Simulation summary

According to SOGGA11, Ni₆SnGeSe₈ in Imm2, no. 44 has a density of states within about 0.4 eV of the Fermi level of 0.867 states/eV per atom.